Computed values

We ran transition-state theory on optB88-vdW//r2SCAN+rVV10 (no better than guessing on published processes) on the initial uptake of Hf(NO3)4 after the inhibitor acetic acid (100 Pa; a layer with a one-molecule gap in each cell wherever it stays) on clean W(110) surface versus an a-SiO2 surface with 4.1 OH groups per nm² (at 10 Pa precursor) (remark: r2SCAN+rVV10 missed its lab check on sticking probabilities; first steps on ideal surfaces, not a film's selectivity; one patch of a glass that a learned potential made; the slab has a lower form; this approach missed its lab check on selectivity; uptake on W(110) is rough) and found that its log10(R_W(110)/R_SiO2) for uptake at 150 °C is 0.0.